When the ligand transfer O* + BBr3 → O-BBr2* + Br*, which hands Br to a top Mo atom (originally bonded to 6 O) on clean (010)-oriented α-MoO3 slab (1.29 nm^2 surface supercell) is calculated with RPBE//r²SCAN+rVV10 (remark: not checked against measurements; a higher saddle may lie on the way; its electronic state is in doubt; the slab may be too thin), the activation barrier (from the adsorbed state) is 0.71 eV and the overall barrier (largest rise from any state to a later one) is 1.47 eV. When the reaction O-H* + Ru(tmm)(CO)3 → O-Ru(CO)3(tmm·H)* (Ru(tmm)(CO)3 = tricarbonyl(trimethylenemethane)ruthenium) on Co native oxide surface model: wurtzite CoO(0001), 5.7 OH/nm², all bridging (simulation cell cross-section 1.40 nm²) is calculated with optB88-vdW//r²SCAN+rVV10 (remark: r2SCAN+rVV10 missed its lab check on barriers; the saddle may be that of another motion; this method nearly closes the oxide's gap), the activation barrier (from the adsorbed state) is 0.82 eV and the transition-state energy (relative to the separated reactants) is 0.16 eV. When the etch step (*Si)3SiH + H2O(g) + H2O(g) → (*Si)3Si(OH) + H2(g) + H2O(g) (H2O replacing H, with a second H2O as the proton's relay) on mono-H-terminated Si(111), one H per top-layer Si (1.15 nm^2 surface supercell) is calculated with r²SCAN+rVV10 (remark: this method missed its lab check on barriers), the activation barrier (from the adsorbed state) is 1.13 eV, the transition-state energy (relative to the separated reactants) is 0.63 eV, the reverse barrier (from the adsorbed products) is 1.55 eV and the overall barrier (largest rise from any state to a later one, desorption included) is 1.13 eV. When the reaction N2H4(g) → N2H3* + H* (dissociative adsorption; N2H3 goes to the Ga atom and H to the N atom) at two bonded surface atoms (bare Ga and bare N) on GaN(10-10) surface without adsorbates (periodic surface cell, 1.32 nm²) is calculated with r²SCAN+rVV10 (remark: this method missed its lab check on barriers), the activation barrier (from the adsorbed state) is 0.63 eV, the transition-state energy (relative to the separated reactants) is -1.56 eV and the reverse barrier is 1.60 eV. When the etch step (*Ge)2(*SiCl)GeCl + HCl(g) → (*Ge)2GeCl2 + *SiHCl (HCl breaking the Ge-Si dimer bond) on Si0.5Ge0.5(100)-(2×1):Cl (one Cl per dimer atom) (reacting Ge initially bonded to Cl (2.16 Å), Ge (2.44 Å), Ge (2.45 Å) and Si (2.47 Å), breaking the 2.47 Å bond, cell area 1.22 nm²) is calculated with r²SCAN+rVV10 (remark: this method missed its lab check on barriers; one random arrangement of the alloy), the activation barrier (from the adsorbed state) is 1.63 eV, the transition-state energy (relative to the separated reactants) is 1.46 eV, the reverse barrier is 1.39 eV and the overall barrier (largest rise from any state to a later one) is 1.63 eV. We ran ωB97M-V//r²SCAN+rVV10 on the reaction N-SiH2Cl* + N2H4 → N-SiH2(NHNH2)* + HCl (co-reactant's ligand exchange; following N-H* + SiH2Cl2 → N-SiH2Cl* + HCl; the grafted Si is bonded to one NH of the surface) on β-Si3N4(0001) with 6.0 NH2 and 6.0 NH per nm² (1.50 nm² cell) (remark: r2SCAN+rVV10 missed its lab check on barriers) and found that its activation barrier (from the adsorbed state) is 0.56 eV and its transition-state energy (relative to the separated reactants) is 0.11 eV. When the reaction HfCl4 → HfCl3* + Cl* on clean (110) facet of W (simulation cell cross-section 1.13 nm²) is calculated with RPBE//r²SCAN+rVV10 (remark: r2SCAN+rVV10 missed its lab check on barriers), the activation barrier (from the adsorbed state) is 0.49 eV and the transition-state energy (relative to the separated reactants) is -0.63 eV. When the etch step CF4(g) → CF3 (on 1 Cu) + F (on 3 Cu) (CF4 breaking its C-F bond) on (111)-oriented copper with a clean surface (0.88 nm^2 surface supercell) is calculated with RPBE//r²SCAN+rVV10 (remark: not checked against measurements), the activation barrier (from the adsorbed state) is 2.01 eV, the transition-state energy (relative to the separated reactants) is 2.14 eV, the reverse barrier is 1.12 eV and the overall barrier (largest rise from any state to a later one) is 2.14 eV. We ran HSE06-D3(BJ)//r²SCAN+rVV10 with a CCSD(T) cluster correction on the etch step (*NH)SiF3 + H2O(g) → *NH2 + SiF3(OH)(g) (H2O breaking the last Si-N back bond) on hydroxylated (101) face of α-cristobalite (SiO2) bearing 4.9 Q³ silanols per nm² (supercell cross-section 1.63 nm²) (remark: r2SCAN+rVV10 missed its lab check on barriers) and found that its activation barrier (from the adsorbed state) is 1.57 eV, its transition-state energy (relative to the separated reactants) is 0.80 eV and its reverse barrier (from the adsorbed products) is 1.83 eV. When the ligand transfer F* + TiCl4 → Cl* + TiFCl3, which hands Cl to a top Zn atom (originally bonded to 4 F and 1 O) on fluorinated wurtzite ZnO(10-10), with 11.9 F per nm² (1.34 nm² cell) is calculated with RPBE//r²SCAN+rVV10 (remark: r2SCAN+rVV10 missed its lab check on barriers; a higher saddle may lie on the way; a ligand has nearly transferred in the adsorbed state; a lower path may exist; the barrier may be largely the molecule's release from another site; the saddle covers only part of the step; the surface is metastable, as it has a lower form), the activation barrier (from the adsorbed state) is -0.30 eV. We ran rev-vdW-DF2//r²SCAN+rVV10 on the reaction Hacac → acac* + H* (by O-H scission; Hacac = acetylacetone (enol)) on model ruthenium native oxide, disordered RuO2 on Ru(0001), OH density 3.8 per nm² (simulation cell cross-section 1.57 nm²) (remark: r2SCAN+rVV10 missed its lab check on barriers; a lower path may exist; its electronic state is in doubt; one patch of a glass that a learned potential made) and found that its activation barrier (from the adsorbed state) is 0.46 eV and its transition-state energy (relative to the separated reactants) is -0.52 eV. When the ligand transfer F* + HCl → Cl* + HF, which hands Cl to a top Ga atom (originally bonded to 3 F and 2 O) on fluorinated β-Ga2O3 (010) surface with an F coverage of 11.6 nm⁻² (1.37 nm^2 surface supercell) is calculated with HSE06-D3(BJ)//r²SCAN+rVV10 (remark: r2SCAN+rVV10 missed its lab check on barriers; a higher saddle may lie on the way; the saddle covers only a later part of the step; the saddle may be that of another motion; the surface is metastable, as it has a lower form), the activation barrier (from the start of the path) is 0.12 eV, the transition-state energy (relative to the separated reactants) is -0.73 eV and the overall barrier (largest rise from any state to a later one, desorption included) is 0.98 eV.